{"formula": "clean Cu(111) surface", "case": "F atom (bonded to 3 Cu of the surface; one of 2 alike) of reacted F2 (split into 2 × F (on Cu)), at a coverage of 1.14/nm²", "xc": "PBEsol ΔSCF on r²SCAN+rVV10 geometries", "remark": "its lab check passed, but had no case like this; other products may be lower", "F 1s binding energy (referenced to the Fermi level, calibrated to one measured line) [eV]": 683.12}
{"formula": "clean NiAl(110) surface", "case": "F atom (bonded to Al of the surface) of reacted NF3 (split into N (on Al and Ni) and 3 × F (on Al)), at a coverage of 1.08/nm²", "xc": "RPBE ΔSCF on r²SCAN+rVV10 geometries", "remark": "its lab check passed, but had no case like this; other products may be lower", "F 1s binding energy (referenced to the Fermi level, calibrated to one measured line) [eV]": 683.50}
{"formula": "am-Al₂O₃ with a surface F concentration of 7.2 at./nm²", "case": "surface F atom (bonded to Al; 0.3 Å above the adsorbate-free surface's top heavy atom) beside intact adsorbed EtSH, at a coverage of 0.90/nm²", "xc": "HSE06 ΔSCF on r²SCAN+rVV10 geometries", "remark": "its lab check passed, but had no case like this; one small patch, and a learned potential made the glass; the surface is metastable, as it has a lower form; a bond of the surface opens", "F 1s BE (vs. E_vac of the adsorbate-free surface, one-point calibration to experiment) [eV]": 691.27}
{"formula": "fluorinated (1̄11) surface of monoclinic HfO₂ with 18.3 F atoms per nm²", "case": "surface F atom (bonded to Hf, and to In of the adsorbate; 0.1 Å above the adsorbate-free surface's top heavy atom; one of 2 alike) beside reacted InMe3 (split into C2H6In (on F) and CH3 (on Hf)), at a coverage of 0.76/nm²", "xc": "PBEsol ΔSCF on r²SCAN+rVV10 geometries", "remark": "its lab check passed, but had no case like this; the surface is metastable, as it has a lower form; other products may be lower", "F 1s BE (vs. E_vac of the adsorbate-free surface, one-point calibration to experiment) [eV]": 691.91}
{"formula": "Mo(110), with half a layer of O in threefold hollows (2×1)", "case": "F atom (bonded to H, and to Mo of the surface; donating an H bond to O) of intact adsorbed HF, coverage 0.89 per nm²", "xc": "r²SCAN ΔSCF on r²SCAN+rVV10 geometries", "remark": "its lab check passed, but had no case like this; at best metastable, as a reacted form is lower", "F 1s binding energy (referenced to the Fermi level, calibrated to one measured line) [eV]": 686.08}
{"formula": "F-terminated Si(100)-(2×1) (one F per dimer atom)", "case": "surface F atom (bonded to Ga of the adsorbate; 1.1 Å below the adsorbate-free surface's top heavy atom) beside reacted GaEt3 (split into C4H10FGa (with F from the slab, with no bond to the surface) and C2H5 (on Si)), at a coverage of 0.85/nm²", "xc": "r²SCAN ΔSCF on r²SCAN+rVV10 geometries", "remark": "its lab check passed, but had no case like this; other products may be lower", "F 1s BE (vs. E_vac of the adsorbate-free surface, one-point calibration to experiment) [eV]": 689.96}
{"formula": "amorphous SiO2 with 4.1 OH per nm²", "case": "F atom (in F5W; bonded to W; one of 5 alike) of reacted WF6 (split into F5W (on O) and F (on Si)), coverage 0.69 per nm²", "xc": "PBEsol ΔSCF on r²SCAN+rVV10 geometries", "remark": "its lab check passed, but had no case like this; one small patch, and a learned potential made the glass; the surface is metastable, as it has a lower form; other products may be lower; less sure, as electrons probably drifted into a level that the hole pulls down", "F 1s BE (vs. E_vac of the adsorbate-free surface, one-point calibration to experiment) [eV]": 692.05}
{"formula": "bare a-InGaZnO₄", "case": "F atom (bonded to C; one of 2 alike) of intact adsorbed CF2, at a coverage of 0.86/nm²", "xc": "PBEsol ΔSCF on r²SCAN+rVV10 geometries", "remark": "its lab check passed, but had no case like this; one small patch, and a learned potential made the glass; at best metastable, as a reacted form is lower; a bond of the surface opens", "F 1s BE (vs. E_vac of the adsorbate-free surface, one-point calibration to experiment) [eV]": 691.30}